Simulation summary

a Si dangling bond (backed by three C) with added H near the interface of SiO2 on 4H-SiC(11-20), 0.8 Å into the 4H-SiC from interface 2
functional: DFT-HSE06
remark: one site in one model
total spin moment in charge state 0: 0.00 μ_B

extra O atom at an interstitial site near the amorphous SiO2/amorphous InGaZnO4 interface, 6.2 Å into the amorphous InGaZnO4 from interface 2, bonded to 1 In + 1 O + 1 Zn at charge +2, bonded to 2 Ga + 1 In + 1 Zn at charge -2
functional: DFT-HSE06
remark: one site in one model; the defect moves or rebonds away from this site
total spin moment in charge state 0: 0.00 μ_B
nearest-neighbour distance of the O atom (O–Zn), q = 0: 1.934 Å
IAO atomic charge of O for the defect in charge state 0: -1.12 e